With r2SCAN meta-GGA, we obtain for Sc₅Ag₃ (space group P4/mmm) a crystallographic density Dx of 5.37 g cm⁻³, a decomposition energy (negative if stable) of 25 meV per atom, an atomization energy per atom of 3.78 eV per atom and a total density of states (TDOS) at EF of 0.68 per eV per atom.
Calculations on Zn₃BeSe₄ (space group I4̄2m) with r2SCAN meta-GGA yield a crystallographic density Dx of 5.10 g cm⁻³, a decomposition energy (negative if stable) of 10 meV per atom and an atomization energy per atom of 3.15 eV per atom.
Calculations on Ce₅Si₃ (space group P6₃/mcm) with r2SCAN meta-GGA yield a crystallographic density Dx of 5.96 g cm⁻³, a decomposition energy (negative if stable) of 25 meV per atom, an atomization energy per atom of 4.84 eV per atom and a total density of states (TDOS) at EF of 1.33 per eV per atom. In the lab, Ce5Si3 (I4/mcm) shows a density of 6.079 g/cm³ (X-ray).
Calculations on Ba2PaP3 (space group C2/m) with r2SCAN meta-GGA yield a crystallographic density Dx of 5.51 g cm⁻³, a decomposition energy (negative if stable) of -67 meV per atom and an atomization energy per atom of 4.81 eV per atom.
Calculations on Cu₂ZnGeTeS₃ (space group P1) with r2SCAN+rVV10 yield a crystallographic density Dx of 5.02 g cm⁻³, a decomposition energy (negative if stable) of 48 meV per atom and an atomization energy per atom of 3.66 eV per atom.
With r2SCAN meta-GGA, we obtain for Mg₃CdO₄ (space group Pmn2₁) a crystallographic density Dx of 4.06 g cm⁻³, a decomposition energy (negative if stable) of 108 meV per atom and an atomization energy per atom of 4.64 eV per atom.
With r2SCAN+rVV10, we obtain for La3AuN (space group Pnma) a crystallographic density Dx of 8.23 g cm⁻³, a decomposition energy (negative if stable) of -36 meV per atom, an atomization energy per atom of 5.30 eV per atom and a total density of states (TDOS) at EF of 0.56 per eV per atom.
Calculations on AgAl₇W₁₂O₄₈ (space group P1) (no spin) with r2SCAN meta-GGA yield a crystallographic density Dx of 5.23 g cm⁻³ and an atomization energy per atom of 6.27 eV per atom.
With r2SCAN+rVV10, we obtain for K3Sb2Cl9 (space group Pnma) a crystallographic density Dx of 2.67 g cm⁻³, a decomposition energy (negative if stable) of 29 meV per atom and an atomization energy per atom of 3.06 eV per atom.
Calculations on Li₂C₂O₄ (space group P2₁/c) with r2SCAN+rVV10 yield a crystallographic density Dx of 2.28 g cm⁻³, a decomposition energy (negative if stable) of 53 meV per atom and an atomization energy per atom of 5.50 eV per atom.
With HSEsol, we obtain for Cu₈Be₁₅PdGa₈Te₃₂ (space group P4̄) a crystallographic density Dx of 5.71 g cm⁻³ and a decomposition energy (negative if stable) of 34 meV per atom.
Calculations on LuBi₂O₄Cl (space group P4/mmm) with r2SCAN meta-GGA yield a crystallographic density Dx of 8.76 g cm⁻³, a decomposition energy (negative if stable) of -56 meV per atom and an atomization energy per atom of 4.90 eV per atom.
With r2SCAN meta-GGA, we obtain for Fe₇Ni₂ (space group P3̄m1) a crystallographic density Dx of 8.10 g cm⁻³, a decomposition energy (negative if stable) of 23 meV per atom, an atomization energy per atom of 4.70 eV per atom and a total density of states (TDOS) at EF of 0.57 per eV per atom.
With SCAN, we obtain for Hf₅Si₄ (space group P4₁2₁2) a crystallographic density Dx of 10.63 g cm⁻³ and a total density of states (TDOS) at EF of 0.52 per eV per atom.
With r2SCAN+rVV10, we obtain for V₅Ge₃ (space group I4/mcm) a crystallographic density Dx of 7.16 g cm⁻³, a decomposition energy (negative if stable) of -34 meV per atom, an atomization energy per atom of 5.05 eV per atom and a total density of states (TDOS) at EF of 0.34 per eV per atom.
Calculations on Ca₇FeRu₁₆O₄₈ (space group P3̄1m) with r2SCAN meta-GGA yield a crystallographic density Dx of 5.09 g cm⁻³, a decomposition energy (negative if stable) of 30 meV per atom and an atomization energy per atom of 5.14 eV per atom.